According to hybrid DFT (HSE06), a substitutional Sn impurity at the Hg site in Cu2HgSiS4 [No. 31] (site fraction 1/4) has a substitution energy of 0.33 eV.
According to r2SCAN+rVV10, a substitutional Pt impurity at the Pd site in ScPdAg [No. 107] (site fraction 1/9) (remark: doubtful: it includes the strain energy of another functional's geometry) has a substitution energy of -0.56 eV.
According to DFT (LDA), a substitutional Rh impurity at the Pt site in Zr2SnPtS8 [No. 164] (site fraction 1/4) (remark: doubtful: it includes the strain energy of another functional's geometry) has a substitution energy of 0.24 eV.
At the hybrid DFT (HSE06) level, a substitutional Br impurity at the Se site (next to 2 Cd and 2 Zn) in Cd2ZnSe3 [No. 44] (site fraction 1/15) (remark: doubtful: it includes the strain energy of another functional's geometry) shows a substitution energy of 1.17 eV.
At the DFT (r2SCAN) level, a substitutional Sn impurity at the Ga site in NbRhCoGa [No. 216] (site fraction 1/8) shows a substitution energy of 0.82 eV.
According to hybrid DFT (HSE06), a substitutional Ge impurity at the Al site in In2Al [No. 15] (site fraction 1/8) (remark: doubtful) has a substitution energy of 0.29 eV.
At the PET-OMat-S+D3(BJ) (machine-learned potential) level, a substitutional Na impurity at the Li site in ferroelectric LiTaO3 (site fraction 1/8) shows a substitution energy of 0.76 eV.
According to r2SCAN+SOC, a substitutional Se impurity at the P site (4-fold site) in Ca2Pt7GaP3 [No. 22] (site fraction 1/12) (remark: doubtful: it includes the strain energy of another functional's geometry) has a substitution energy of 0.76 eV.
According to PET-MAD-S 1.6 (machine-learned potential), K substituting for Ba in BaPt2Ga2 [I4/mmm] (1 in 5) has a substitution energy of 1.83 eV.
At the DFT (r2SCAN) level, Si substituting for In (site 7 of 7) in In7P2As4Sb [Cm] (1 in 21) (remark: doubtful) shows a substitution energy of 1.43 eV.
At the r2SCAN+D3(BJ) level, a substitutional As impurity at the Te site (site 1 of 6) in ScBi2SbTe6 [No. 6] (site fraction 1/24) (remark: doubtful) shows a substitution energy of 1.11 eV.
According to DFT (r2SCAN), a substitutional Ag impurity at the Ni site (site 3 of 3) in Pt6Ni5Si [No. 12] (site fraction 1/15) (remark: doubtful: the run may have ended in a false, metastable or unconverged electronic or spin state) has a substitution energy of 0.81 eV.